Calculated properties

isolated neutral Al–Sr diatomic system, spin treatment: unrestricted, state: lowest found by scalar-relativistic ωB97M-V (remark: unlike r2SCAN's) → N↑ − N↓ at 0.35 Å separation 1, N↑ − N↓ at 0.8 Å separation 1, N↑ − N↓ at 2.8 Å separation 1
Cu(111) (clean surface), Cl atom (in ClGa; bonded to Ga) of reacted GaCl3 (split into ClGa (on Cu) and 2 × Cl (on Cu)), coverage = 1.14/nm2 by r²SCAN ΔSCF on r²SCAN+rVV10 geometries (remark: its lab check passed, but had no case like this; other products may be lower) → binding energy E_b of the chlorine 2p3/2 level with respect to the Fermi energy after calibration to one experimental line 198.49 eV
decomposition of chemisorbed or physisorbed CHNH₂ to surface-bound CHNH and H on Al/Co-terminated CoAl(110) by r²SCAN+rVV10//rev-vdW-DF2 (remark: not checked against measurements; the slab's lower magnetic state isn't used) → reaction energy for separately adsorbed reactants and products -1.04 eV
gaseous BMe2(OSiMe3), name: dimethyl(trimethylsiloxy)borane by binary-encounter-Bethe (BEB) theory on Hartree-Fock orbitals with an ωB97M-V threshold (remark: not checked against measurements) → total electron ionization cross section at 10 eV 0.0240 Å², total electron ionization cross section at 12 eV 0.320 Å², total electron ionization cross section at 15 eV 1.55 Å², total electron ionization cross section at 20 eV 6.22 Å², total electron ionization cross section at 30 eV 13.1 Å², total electron ionization cross section at 50 eV 19.0 Å²
polar dissociation of an isolated SeO(OH) molecule to Se(OH)⁺ and O⁻ by electron impact by CCSD(T)//ωB97X-D3(BJ) (remark: not checked against measurements) → reaction threshold energy from thermochemistry at 0 K 11.85 eV
gas-phase dissociative ionization e⁻ + Ta(NtBu)(NEtMe) → Ta(NEtMe)⁺ (rearranged) + NtBu + 2 e⁻ by r²SCAN-D4//ωB97X-D3(BJ) (remark: not checked against measurements; a ground state's spin is unsure) → reaction threshold energy from thermochemistry at 0 K 12.04 eV
amorphous InGaZnO_x (In/Ga/Zn molar ratio 5/1/3), O atom (bonded to 3 In and 1 Zn; 3.28 Å from the defect) at an O vacancy (charge 0; the missing O was bonded to 1 Ga and 2 Zn; nearest metals Ga at 1.6 Å, Zn at 1.7 Å, Zn at 1.8 Å, In at 3.0 Å and Ga at 3.4 Å) by HSE06 on r²SCAN geometries (remark: such values missed their lab check; a learned potential made the glass) → ¹⁷O NMR quadrupolar coupling parameter C_Q 2.65 MHz
vacuum-separated HfO₂ (112) slab containing 6 cation planes and constructed from the tetragonal structure (space group P42/nmc), pristine surface, fixed symmetry, indexed using lattice parameters 3.6, 3.6 and 5.2 Å by r²SCAN+rVV10 (remark: not checked against measurements; keeps its phase only while its symmetry is held) → average bond length in cation layer 1 from the surface (averaged over both surfaces) 2.078 Å, average bond length in cation layer 2 from the surface (averaged over both surfaces) 2.151 Å, average bond length in cation layer 3 from the surface (averaged over both surfaces) 2.146 Å
Mo(110) (clean surface), C atom (bonded to H and 2 C, and to Mo of the surface; C-C 1.44 to 1.46 Å, C-surface Mo 2.20 Å; one of 3 alike) of intact adsorbed PhSH, coverage = 0.89/nm2 by PBEsol ΔSCF on r²SCAN+rVV10 geometries (remark: its lab check passed, but had no case like this; at best metastable, as a reacted form is lower) → binding energy E_b of the carbon 1s level with respect to the Fermi energy after calibration to one experimental line 284.18 eV
CrB-type ZrSi(001) with a flat, clean surface, primitive surface cell by r2SCAN → change in the topmost interlayer distance, relative to its unrelaxed value -2.4 %
Au₂Ba in P6/mmm, hexagonal, r²SCAN geometry by LAK + Boltzmann transport with a constant mean free path (remark: the same calculation in r2SCAN missed its lab check) → weak-field ordinary Hall coefficient at 295 K with the magnetic field along the a axis -9.47 ×10⁻¹⁰ m³/C, low-field ordinary Hall coeff. (295 K, B ∥ c, n-type negative) -4.55 ×10⁻¹⁰ m³/C, directional mean of the ordinary Hall coefficient for ω_cτ ≪ 1 at 295 K (R_H < 0 for electrons) -7.83 ×10⁻¹⁰ m³/C
bare NiSi(010), in the setting Pnma, whose b is the shortest axis, surface Ni atom (bonded to 4 Si, and to O of the adsorbate; level with the adsorbate-free surface's top heavy atom) beside reacted O3 (split into O (on Si) and 2 × O (on Ni and Si)), coverage 0.89 per nm² by r²SCAN ΔSCF on r²SCAN+rVV10 geometries (remark: its lab check passed, but had no case like this; the thin slab distorts; the surface is metastable, as it has a lower form; its calibration, in a metal, may not carry over; other products may be lower) → binding energy E_b of the nickel 2p3/2 level with respect to the Fermi energy after calibration to one experimental line 852.53 eV
(0001)-oriented β-Si₃N₄ with 6.0 NH₂ and 6.0 NH surface species per nm², band of the symmetric N-H stretch of weakly hydrogen-bonded NH2 bonded to Si (one mode per cell) at the reacting site after the step N-H* + SiMe3Cl → N-SiMe2Cl* + CH4, supercell cross-section 1.5 nm² by r²SCAN+rVV10 (remark: not checked against measurements; the product may have lower forms) → IR band intensity per simulation cell (electric field along the surface normal) 5.6 km/mol
OH-terminated amorphous SiO₂ (4.1 OH nm⁻²), band of the antisymmetric C-H stretch of CH2 bonded to two C (mixed with the antisymmetric C-H stretch of CH2 bonded to C and Si; one mode per cell) at the reacting site after the step O-H* + Si(nPr)(OMe)3 → O-Si(nPr)(OMe)2* + MeOH, supercell cross-section 1.5 nm² by PBEsol (remark: not checked against measurements; one small patch, and a learned potential made the glass; the product may have lower forms; rough, from few k-points) → IR intensity per cell summed over both in-plane directions 3.4 km/mol
otherwise adsorbate-free Si(001)-(2×1), reaction Cl* + H* → HCl(g) (recombinative desorption) at neighbouring atoms of two dimers in one row (Si-Cl and Sn-H), periodic surface cell, 2.36 nm² by r²SCAN+rVV10 (remark: a state with two lone dangling bonds may have a lower, spin-polarized form) → zero-point energy correction to the reaction energy to the separated products -0.05 eV
the aqueous conversion of [Ce(C3H2O4)(H2O)8]⁺ (tricapped trigonal prismatic, doublet, ligand bound by 1 carboxyl O) to [Ce(C3H2O4)(H2O)7]⁺ (square antiprismatic, doublet, ligand bound by 1 carboxyl O), balanced by liquid water; ligand, in any protonation state: malonate by PBE0-D3(BJ)/SMD//B3LYP-D4 with no outer waters (remark: not checked against measurements) → standard Gibbs free energy change at 25 °C -0.1 kJ mol⁻¹
NV₃Zn₂ in P4₁32, cubic, r²SCAN geometry by HSE06 (remark: this method found a gap on its coarse mesh, which may be false) → ballistic conductance per unit area across the (001) plane 0.144 ×10¹⁵ S/m², ballistic conductance per unit area across the (110) plane 0.140 ×10¹⁵ S/m², ballistic conductance per unit area across the (111) plane 0.141 ×10¹⁵ S/m²
amorphous indium zinc oxide with an atomic In:Zn ratio of 2:1, In atom (neighbours O at 2.04, 2.06, 2.14, 2.15 and 2.41 Å; nearest metal In at 3.07 Å; 5.38 Å from the defect) at an O vacancy (charge +1; the missing O was bonded to 4 In; nearest metals In at 2.0 Å, In at 2.3 Å, In at 2.4 Å, In at 2.8 Å and Zn at 3.7 Å) by r2SCAN (remark: a learned potential made the glass; the structure isn't a minimum in HSE06; it may ionize in a larger cell; this form is never the stable one in HSE06) → s-channel spin population in the atom's projector augmented-wave sphere 0.003 electrons, spin-up minus spin-down p occupancy of the atom's PAW sphere 0.001 electrons, local d spin magnetization in the PAW sphere 0.000 electrons
bare, unpassivated (110) RuAl, surface Ru atom (bonded to 6 Al and 4 Ru, and to Si and Cl of the adsorbate; 0.2 Å above the adsorbate-free surface's top heavy atom; one of 2 alike) beside reacted Si2Cl6 (split into Cl3Si2 (on Ru) and 3 × Cl (on Al and Ru)), coverage = 1.00/nm2 by r²SCAN on r²SCAN+rVV10 geometries (remark: other products may be lower) → Q_Bader of Ru (ground state) -1.49 e, Bader charge on Ru in the core-hole state, including the charge of the hole -1.38 e, spread of initial-state Ru 3d5/2 binding-energy shifts over like sites (maximum minus minimum) 0.07 eV
molybdenum disilicide in I4/mmm, tetragonal, suspended (101)-oriented film, 0.59 nm in thickness,, 6 atomic planes, both surfaces ending in Si 0.99 Å above the adjacent Mo plane as cut, ordered O overlayer adsorbed on the upper surface at a coverage of 7.4 atoms nm⁻² by RPBE on rescaled r²SCAN geometries → density of states at the Fermi energy per conductor atom 0.826 states/(eV atom)
reaction Al(CH₃)₂Cl(g) + Si₂H₆(g) → Al(SiH₃)(CH₃)Cl(g) + SiH₃CH₃(g) by transition-state theory with Eckart tunneling on PBE0-D3(BJ)//ωB97X-D3(BJ) (remark: not checked against measurements) → log10(k_∞/cm³ molecule⁻¹ s⁻¹) at 100 °C -32.5, log10(k_∞/cm³ molecule⁻¹ s⁻¹) at 200 °C -28.9, log10(k_∞/cm³ molecule⁻¹ s⁻¹) at 300 °C -26.5, log10(k_∞/cm³ molecule⁻¹ s⁻¹) at 400 °C -24.7
w-ZnO, (0001) film, biaxial in-plane strain of +2% by r²SCAN+rVV10 (remark: not checked against measurements) → a lattice parameter 3.290 Å, c-axis lattice parameter 5.083 Å
the reaction SiH3F* → SiH3* + F* on Si-terminated Mo3Si(110) by r²SCAN+rVV10//rev-vdW-DF2 (remark: the same calculation in rev-vdW-DF2 missed its lab check) → E_a from the adsorbed reactant 0.55 eV, transition-state energy referenced to the vapour-phase reactant -1.17 eV
cyclo[CH2CH2CH2CH2CH2CH2CHCH] adsorbed on Rh(111) by rev-vdW-DF2 → d(C_ads–Rh_surf), shortest 2.17 Å, length of the longest C-C bond within the adsorbed species 1.54 Å